Computed values

- tetragonal Au8Sb (I4/mmm): r²SCAN Au 5d projected DOS at the Fermi level (states/eV per Au atom) 0.087, Sb 5s projected DOS at the Fermi level (states/eV per Sb atom) 0.071, Sb 5p projected DOS at the Fermi level (states/eV per Sb atom) 0.54
- orthorhombic Ir3Rh3V2 (Pmmm): r²SCAN V 3d projected DOS at the Fermi level (states/eV per V atom) 0.54, Rh 4d projected DOS at the Fermi level (states/eV per Rh atom) 0.36, Ir 5d projected DOS at the Fermi level (states/eV per Ir atom) 0.40
- tetragonal Ni2CaP2 (P4/nmm): r²SCAN Ca 3d projected DOS at the Fermi level (states/eV per Ca atom) 0.27, Ni 3d projected DOS at the Fermi level (states/eV per Ni atom) 0.74, P 3p projected DOS at the Fermi level (states/eV per P atom) 0.41
- tetragonal Zn2Au (I4/mmm): r²SCAN Au 5d projected DOS at the Fermi level (states/eV per Au atom) 0.043, Zn 3d projected DOS at the Fermi level (states/eV per Zn atom) 0.006
- tetragonal BiPd15Mg4 (P4/mmm): r²SCAN Pd 4d projected DOS at the Fermi level (states/eV per Pd atom) 0.84, Bi 6s projected DOS at the Fermi level (states/eV per Bi atom) 0.036, Bi 6p projected DOS at the Fermi level (states/eV per Bi atom) 0.32
- orthorhombic Pt2IrMo (Pmm2): r²SCAN Mo 4d projected DOS at the Fermi level (states/eV per Mo atom) 0.93, Ir 5d projected DOS at the Fermi level (states/eV per Ir atom) 0.56, Pt 5d projected DOS at the Fermi level (states/eV per Pt atom) 0.48
- BaZnAsO (P-3m1): r²SCAN Ba 5d projected DOS at the Fermi level (states/eV per Ba atom) 0.002, Zn 3d projected DOS at the Fermi level (states/eV per Zn atom) 0.002, As 4s projected DOS at the Fermi level (states/eV per As atom) 0.001, As 4p projected DOS at the Fermi level (states/eV per As atom) 0.057, O 2p projected DOS at the Fermi level (states/eV per O atom) 0.003
- La2MnPt3Ge4 (P-4m2): r²SCAN La 5d projected DOS at the Fermi level (states/eV per La atom) 0.49, La 4f projected DOS at the Fermi level (states/eV per La atom) 0.092, Mn 3d projected DOS at the Fermi level (states/eV per Mn atom) 0.41, Pt 5d projected DOS at the Fermi level (states/eV per Pt atom) 0.25, Ge 4s projected DOS at the Fermi level (states/eV per Ge atom) 0.058, Ge 4p projected DOS at the Fermi level (states/eV per Ge atom) 0.31
- orthorhombic CuCaSrSi3 (Fmmm): r²SCAN Sr 4d projected DOS at the Fermi level (states/eV per Sr atom) 0.20, Ca 3d projected DOS at the Fermi level (states/eV per Ca atom) 0.12, Cu 3d projected DOS at the Fermi level (states/eV per Cu atom) 0.027, Si 3p projected DOS at the Fermi level (states/eV per Si atom) 0.12
- tetragonal ZnRh5Sc2Ge2 (P4/mbm): r²SCAN Sc 3d projected DOS at the Fermi level (states/eV per Sc atom) 0.20, Rh 4d projected DOS at the Fermi level (states/eV per Rh atom) 0.17, Zn 3d projected DOS at the Fermi level (states/eV per Zn atom) 0.005, Ge 4s projected DOS at the Fermi level (states/eV per Ge atom) 0.024, Ge 4p projected DOS at the Fermi level (states/eV per Ge atom) 0.093
- orthorhombic Sn3PtSr2 (Fmmm): r²SCAN Sr 4d projected DOS at the Fermi level (states/eV per Sr atom) 0.34, Pt 5d projected DOS at the Fermi level (states/eV per Pt atom) 0.27, Sn 5s projected DOS at the Fermi level (states/eV per Sn atom) 0.011, Sn 5p projected DOS at the Fermi level (states/eV per Sn atom) 0.42
- monoclinic Sn2AgSbSe4 (P2/m): r2SCAN+rVV10 Ag 4d projected DOS at the Fermi level (states/eV per Ag atom) 0.053, Sn 5s projected DOS at the Fermi level (states/eV per Sn atom) 0.075, Sn 5p projected DOS at the Fermi level (states/eV per Sn atom) 0.071, Sb 5s projected DOS at the Fermi level (states/eV per Sb atom) 0.006, Sb 5p projected DOS at the Fermi level (states/eV per Sb atom) 0.16, Se 4p projected DOS at the Fermi level (states/eV per Se atom) 0.11
- orthorhombic NpPtCsS3 (Cmcm): r2SCAN+rVV10 Pt 5d projected DOS at the Fermi level (states/eV per Pt atom) 0.55, Np 6d projected DOS at the Fermi level (states/eV per Np atom) 0.077, Np 5f projected DOS at the Fermi level (states/eV per Np atom) 0.49, S 3p projected DOS at the Fermi level (states/eV per S atom) 0.21
- monoclinic ZrYSe3 (C2): r2SCAN+rVV10 Y 4d projected DOS at the Fermi level (states/eV per Y atom) 0.49, Zr 4d projected DOS at the Fermi level (states/eV per Zr atom) 1.43, Se 4p projected DOS at the Fermi level (states/eV per Se atom) 0.11
- hexagonal Co6YP4 (P-6m2): r²SCAN Y 4d projected DOS at the Fermi level (states/eV per Y atom) 0.17, Co 3d projected DOS at the Fermi level (states/eV per Co atom) 0.42, P 3p projected DOS at the Fermi level (states/eV per P atom) 0.14
- Ti2MoP2 (P4/mbm): r²SCAN Ti 3d projected DOS at the Fermi level (states/eV per Ti atom) 0.77, Mo 4d projected DOS at the Fermi level (states/eV per Mo atom) 0.67, P 3p projected DOS at the Fermi level (states/eV per P atom) 0.096